Calculated properties

Crystal  Symmetry  Case  Functional  Remark  Result
rubidium telluride (Rb2Te)  P6_3/mmc, #194  external pressure of 4.5 GPa  SCAN  -  conduction-band effective mass 0.30 m_e
SnMgO2  P4mm, #99  external pressure of 1 GPa  HSE06+D3(BJ)  -  calculated E_g^dir 2.703 eV
ordered Si0.5Sn0.5  Fm-3m, #225  -  DFT (PBE)  -  volume 22.6 Å^3/atom
maricite NaMnPO4  Pnma  -0.5% biaxial strain in the (100) plane  r²SCAN+rVV10  not the ground state  magnetization M 0.71 μ_B/atom
Sn9C  Cm  -  r2SCAN meta-GGA  -  electronic DOS in a window of about ±0.2 eV centered on the Fermi energy 0.119 states/eV per atom
Mn3Co2O5  R-3m  -  DFT-LDA  -  electronic DOS in a window of about ±0.2 eV centered on the Fermi energy 0.959 states/eV per atom; DOS spin polarization near E_F -24.89 %; largest local spin magnetic moment μ_spin 4.180 Bohr magnetons
hexagonal boron nitride  -  under uniaxial strain of +1.6% in the [1-100] direction, other dimensions fixed  rev-vdW-DF2  doubtful  direction-averaged hole mass m_h (harmonic mean) 0.971 m_e
silicon diselenide (SiSe2)  Ibam, #72  +1.5% equibiaxial strain in (100), other strain components zero  PBE+D3(BJ)  -  mean nearest-neighbour distance 2.302 angstrom; minimum distance from Si to its nearest neighbors 2.302 angstrom; first-shell Si bond distance (max.) 2.302 angstrom
Pd4DyLi  F-43m, #216  (001) biaxial strain, ε = -0.75%  DFT (PBEsol)  -  magnetization M 0.79 μ_B/atom
Zr3Ge3N8  Imm2, #44  under uniaxial strain of +2% in the [001] direction, other dimensions fixed  DFT (PBE)  doubtful  direction-averaged hole mass m_h (harmonic mean) 2.372 m_e
InVCSn  P3m1, #156  -  DFT (PBEsol)  doubtful: it includes the strain energy of another functional's geometry  enthalpy of formation 0.73 eV atom⁻¹
Pd3FeB4  Pm, #6  -  DFT (PBEsol)  -  ⟨d⟩ from the Pd site to its 7 NNs 2.346 angstrom
Ti2ZrN3  P2/m, #10  -  PET-OMAD-S (machine-learned potential)  -  shear modulus (VRH average) 147.0 GPa; E_VRH 370.9 GPa
FeOCl  P2/c  -1.5% uniaxial strain along [100]  HSE03  doubtful: it includes the strain energy of another functional's geometry  strain-induced change in total energy -4.214 meV/atom
ZrTaSe2Te2  P2/m  -  DFT (PBEsol)  -  wavenumber of the lowest-lying optical phonon at the Brillouin zone centre (negative if imaginary) 81.88 cm^-1
monoclinic InGaO3  C2/m  +1.5% biaxial strain in the (010) plane  DFT (PBEsol)  -  conduction-band effective mass 0.20 m_e
Hg6TeS2Se3  C2, #5  -  DFT (PBEsol)  -  ⟨d⟩ from the Hg site to its 4 NNs 2.652 angstrom
Al4Ni2NbTa  Cm, #8  external pressure of 7.5 GPa  RPBE  -  electronic DOS in a window of about ±0.2 eV centered on the Fermi energy 0.778 states/eV per atom
MoWSTe3  P3m1, #156  uniaxially strained by +1% along [11-20]  rev-vdW-DF2  -  lattice constant a 3.439 angstrom; cell parameter along the c axis 13.64 angstrom; mass per unit volume 8.208 g/cm3; mean nearest-neighbour distance 2.631 angstrom; minimum distance from S to its nearest neighbors 2.459 angstrom; first-shell S bond distance (max.) 2.467 angstrom
LiInO2  P-6m2  at 4 GPa, started as P-6m2  DFT (PBE)  -  volume 12.3 Å^3/atom
germanium carbide (GeC)  Cm, #8  -  PET-OMat-S (machine-learned potential)  -  enthalpy of formation 0.69 eV atom⁻¹
hcp Zn  P63/mmc  +2% uniaxial strain along [0001], other dimensions held  DFT (PBE)  -  wavenumber of the lowest-lying optical phonon at the Brillouin zone centre (negative if imaginary) 62.61 cm^-1
Ni3FeB3  Cc, #9  -  DFT (PBE)  -  electronic DOS in a window of about ±0.4 eV centered on the Fermi energy 0.579 states/eV per atom; DOS spin polarization near E_F -18.48 %; largest local spin magnetic moment μ_spin 1.232 Bohr magnetons
PbBaPBr  Pmm2, #25  -  DFT (PBEsol)  without LO-TO splitting  maximum zone-center phonon frequency (no LO-TO splitting) 263 cm^-1